First-principles data

ZrMoGe(010) surface in #62, 7.1 Å film
functional: HSE06
remark: doubtful: it includes the strain energy of another functional's geometry
surface energy: 2.4 J/m^2

InGaAl2P4(100) surface in #121, 13.9 Å film
functional: HSE12
ionization potential: 6.0 eV

Mg2ScPd in F-43m, (110) surface, 9.4 Å film
functional: PBEsol
work function φ: 3.6 eV

Sn3AsTe2(110) surface in #139, 6.1 Å film
functional: MACE-MPA-0 (machine-learned potential)
surface energy: 0.1 J/m^2